DFT results

Within PBEsol, antipolar orthorhombic (Pbca) ZrO2 with Ca on 3.12% of the cation sites and W on 3.12% of the cation sites (stress-free, one quasi-random Zr30CaWO64 cell) (remark: not checked against measurements) is found to have a shortest edge of the pseudocubic cell of 5.025 Å, a middle edge of the pseudocubic cell of 5.076 Å and a longest edge of the pseudocubic cell of 5.247 Å.
non-polar orthorhombic (Pbcn) HfO2 with S on 6.25% of the anion sites (fully relaxed Hf₃₂O₆₀S₄ supercell) was studied in LDA (remark: not checked against measurements), where its shortest edge of the pseudocubic cell equals 4.982 Å, its middle edge of the pseudocubic cell equals 5.187 Å and its longest edge of the pseudocubic cell equals 5.609 Å.
Within PBEsol, Sc/V co-doped orthorhombic Pbcn HfO₂ with 3.12% Sc and 3.12% V on the cation sites (0 GPa, Hf₃₀ScVO₆₄ quasirandom supercell, single configuration) (remark: not checked against measurements) is found to have a shortest edge of the pseudocubic cell of 4.892 Å, a middle edge of the pseudocubic cell of 5.182 Å and a longest edge of the pseudocubic cell of 5.706 Å.
tetragonal P42/nmc HfO₂ co-doped with Al on 6.25% of cation sites and H on 3.12% of anion sites (0 GPa, Hf₃₀Al₂O₆₂H₂ quasirandom supercell, single configuration) was studied in r2SCAN+rVV10 (remark: not checked against measurements), where its shortest edge of the pseudocubic cell equals 5.024 Å, its middle edge of the pseudocubic cell equals 5.034 Å and its longest edge of the pseudocubic cell equals 5.178 Å.
tetragonal P42/nmc Hf₀.₅Zr₀.₅O₂ co-doped with Sc on 3.12% of cation sites and H on 1.56% of anion sites (0 GPa, Zr₁₆Hf₁₅ScO₆₃H quasirandom supercell, single configuration) was studied in r2SCAN+rVV10 (remark: not checked against measurements), where its shortest edge of the pseudocubic cell equals 5.062 Å, its middle edge of the pseudocubic cell equals 5.062 Å and its longest edge of the pseudocubic cell equals 5.182 Å.
polar orthorhombic (Pca21) HfO₂ with Al on 12.5% of the cation sites and compensating vacancies on 3.12% of the O sites (polar-phase (001) in-plane lattice, ε∥ = +2%, this phase in its lowest-energy epitaxial orientation, single quasirandom Hf₂₈Al₄O₆₂ supercell) was studied in r2SCAN+rVV10 (remark: not checked against measurements; the best-oriented polar phase is strongly distorted), where its shortest edge of the pseudocubic cell equals 4.932 Å, its middle edge of the pseudocubic cell equals 5.073 Å and its longest edge of the pseudocubic cell equals 5.353 Å.
Hf₀.₅Zr₀.₅O₂:Mg,Ta (3.12 and 6.25 cat%, respectively) in the monoclinic P21/c phase (0 GPa, Zr₁₅Hf₁₄Ta₂MgO₆₄ quasirandom supercell, single configuration) was studied in r2SCAN (remark: not checked against measurements), where its shortest edge of the pseudocubic cell equals 5.119 Å, its middle edge of the pseudocubic cell equals 5.188 Å and its longest edge of the pseudocubic cell equals 5.305 Å.
Within r2SCAN+rVV10, polar orthorhombic (Pca21) Hf₀.₅Zr₀.₅O₂ with Al on 12.5% of the cation sites and compensating vacancies on 3.12% of the O sites (polar-phase (111) in-plane lattice, ε∥ = 0%, this phase in its lowest-energy epitaxial orientation, single quasirandom Hf₁₄Zr₁₄Al₄O₆₂ supercell) (remark: not checked against measurements; the best-oriented polar phase is strongly distorted) is found to have a shortest edge of the pseudocubic cell of 4.989 Å, a middle edge of the pseudocubic cell of 5.038 Å and a longest edge of the pseudocubic cell of 5.227 Å.
Within r2SCAN, tetragonal (P42/nmc) Hf0.5Zr0.5O2 with Mg on 6.25% of the cation sites and W on 6.25% of the cation sites (stress-free, one quasi-random Hf14Zr14Mg2W2O64 cell) (remark: not checked against measurements; the tetragonal cell is distorted, and is tetragonal only on average) is found to have a shortest edge of the pseudocubic cell of 5.067 Å, a middle edge of the pseudocubic cell of 5.073 Å and a longest edge of the pseudocubic cell of 5.273 Å.
Within LDA, tetragonal HfO₂ (P42/nmc) doped with carbon on 1.56% of the anion sites, charge-balanced by oxygen vacancies on 1.56% of the O sites (fully relaxed Hf₃₂CO₆₂ supercell) (remark: not checked against measurements) is found to have a shortest edge of the pseudocubic cell of 5.013 Å, a middle edge of the pseudocubic cell of 5.013 Å and a longest edge of the pseudocubic cell of 5.084 Å.
Within r2SCAN, polar orthorhombic ZrO₂ (space group Pca2_1) with 6.25% of the cations replaced by La and 6.25% by Ta (polar-phase (001) in-plane lattice, ε∥ = +2%, this phase in its lowest-energy epitaxial orientation, single quasirandom Zr₂₈La₂Ta₂O₆₄ supercell) (remark: not checked against measurements) is found to have a shortest edge of the pseudocubic cell of 5.054 Å, a middle edge of the pseudocubic cell of 5.210 Å and a longest edge of the pseudocubic cell of 5.415 Å.
Within r2SCAN+rVV10, antipolar orthorhombic (Pbca) ZrO2 with Pr on 12.5% of the cation sites and compensating vacancies on 3.12% of the O sites (stress-free, one quasi-random Zr28Pr4O62 cell) (remark: not checked against measurements) is found to have a shortest edge of the pseudocubic cell of 5.125 Å, a middle edge of the pseudocubic cell of 5.177 Å and a longest edge of the pseudocubic cell of 5.258 Å.